| Compound | Symmetry | Theory | Volume [Å³/atom] |
|---|---|---|---|
| CuIrNi<sub>2</sub>Al<sub>4</sub> | Pmm2, #25 | DFT-PBEsol | 12.5 |
| Ta<sub>2</sub>W<sub>3</sub>Mo<sub>2</sub> | R-3m, #166 | DFT-r2SCAN | 16.3 |